Computed values

Compound & Space group & Theory & Result \\
\hline
Fe$_{2}$AsSe$_{3}$ & C2/m & r2SCAN meta-GGA & bulk elastic modulus 129 GPa \\
Cs$_{2}$RuRhH$_{6}$ & P$\bar{3}$m1 & r2SCAN meta-GGA & density 4.57 g cm⁻³; energy of cohesion 2.90 eV per atom; DOS at the Fermi level 0.09 per eV per atom \\
KAuTl$_{4}$Se$_{2}$ & I4/mcm & r2SCAN+rVV10 & net magnetization 0.00 Bohr magnetons per atom \\
HgPdF$_{4}$ & P2$_{1}$/c & r2SCAN meta-GGA & E$_{f}$ -1.50 eV per atom \\
Gd$_{2}$BiAuO$_{6}$ & P$\bar{1}$ & r2SCAN meta-GGA & E$_{f}$ -2.25 eV per atom \\
SrPtSb & P6$_{3}$/mmc & r2SCAN meta-GGA & density 8.23 g cm⁻³; energy relative to the most stable decomposition products 10 meV per atom; energy of cohesion 4.41 eV per atom; DOS at the Fermi level 0.78 per eV per atom \\
Cu2AlCrO4 & R-3m & r2SCAN+U & density 5.41 g cm⁻³; energy relative to the most stable decomposition products 9 meV per atom \\
ScTi2AlGe & P4/nmm & DFT (PBE) & E$_{f}$ -0.59 eV per atom \\